DFT results

We ran r2SCAN meta-GGA on P substituting for Si at the Σ11 (113)[1-10] symmetric tilt grain boundary in fluorite CoSi2 (substituting on the most compressed Si site, one solute atom per 0.94 nm²) (remark: not checked against measurements) and found that its ΔE_seg from a substitutional site in bulk CoSi2 (negative = attractive) is 0.03 eV.
We ran harmonic transition-state theory on rev-vdW-DF2 on the reaction Al(N(CH3)2)3Cl* → Al(N(CH3)2)3* + Cl* on Al/Sc-terminated Al3Sc(111) (remark: this method missed its lab check on barriers) and found that its base-10 logarithm of the forward reaction rate constant in s⁻¹ at 200 °C is 7.9, its base-10 logarithm of the forward reaction rate constant in s⁻¹ at 300 °C is 9.1, its base-10 logarithm of the forward reaction rate constant in s⁻¹ at 400 °C is 9.9 and its log10 of the backward rate constant in site⁻¹ s⁻¹ at 300 °C and unit coverages is 5.8.
We ran transition-state theory on HSE06-D3(BJ)//r²SCAN+rVV10 on the reaction NH3(g) → NH2* + H* (dissociative adsorption; NH2 goes to the Si adatom and H to the Si rest atom) at an adatom and the nearest rest atom (bare Si and bare Si) on clean Si(111)-2×2 with adatoms (1.54 nm² supercell) (remark: r2SCAN+rVV10 missed its lab check on barriers; a spin crossing wasn't calculated) and found that its log10 of the pseudo-first-order rate constant (s⁻¹) for reaction of a free site with the gas at 1 Torr and 400 °C is 4.5, its log10 of the pseudo-first-order rate constant (s⁻¹) for reaction of a free site with the gas at 1 Torr and 600 °C is 4.0, its log10 of the pseudo-first-order rate constant (s⁻¹) for reaction of a free site with the gas at 1 Torr and 800 °C is 3.7 and its log10 of the pseudo-first-order rate constant (s⁻¹) for reaction of a free site with the gas at 1 Torr and 1000 °C is 3.5.
We ran r2SCAN meta-GGA on F-43m InP containing 6.1×10²⁰ cm⁻³ of Te_P defects (3.12% of P sites) (ordered doping with neutral centers, lattice parameters constrained to undoped r2SCAN+rVV10 values, excluding spin-orbit coupling) (remark: not checked against measurements) and found that its scattering potential of the dopant for conduction electrons (product of cell volume and r.m.s. matrix element, wave vector change 0.93 Å⁻¹, 0.90 eV from the band edge) is 53 eV Å³.
When the aqueous cleavage of the Si-F bond of Si(OSiH3)3-F (a cluster model of fluorinated SiO2) by acid hydrolysis with H3O⁺ (3 added explicit waters, c(etchant) = 1 mol/L, along the associative path) is calculated with LC-ωPBE-D3(BJ)/SMD//B3LYP-D4 (remark: this method missed its lab check; the change with temperature is unreliable; probably too high, as the hydronium must stay beside the bond), the log10 of the reaction rate per bond in 1/s from the Eyring equation at 80 °C with 1 M etchant is -4.8 and the log10 of the reaction rate per bond in 1/s from the Eyring equation at 160 °C with 1 M etchant is -3.5.
We ran r2SCAN meta-GGA on an O atom (bonded to 3 In and 1 Zn; to 3 In without the defect; 3.49 Å from the defect) at an O vacancy holding one H (charge -1; as H on metal; the missing O was bonded to 2 In and 1 Ga; nearest metals Ga at 2.0 Å, In at 2.6 Å, In at 2.9 Å, Ga at 2.9 Å and Zn at 3.3 Å) in a-InGaZnO4 (low density, 5.53 g/cc) (remark: such values missed their lab check; a learned potential made the glass; metals trap two of the electrons, and in HSE06 such forms are almost never as stable as charge +1) and found that its C_Q(¹⁷O) is 2.86 MHz and its electric-field-gradient (EFG) asymmetry η is 0.53.
We ran r²SCAN + a Boltzmann size-effect model on MoNi3 (Pmmn) ((101) top surface, current in that plane and perpendicular to [010], single crystal with fully diffuse surfaces, with the a axis shorter than b) (remark: not checked against measurements; its bulk resistivity comes from a calculation that missed its lab check) and found that its resistivity of a 5 nm wide square wire at 295 K is 121 μΩ-cm, its resistivity of a 10 nm wide square wire at 295 K is 84.6 μΩ-cm and its resistivity of a 20 nm wide square wire at 295 K is 66.8 μΩ-cm.
We ran r²SCAN-D4//PBE0-D3(BJ) on the gas-phase reaction Zn(NHMe)2 → ZnH(NHMe) + HN=CH2 (remark: not checked against measurements) and found that its reaction enthalpy ΔH_r at T = 298 K is 114.0 kJ mol⁻¹.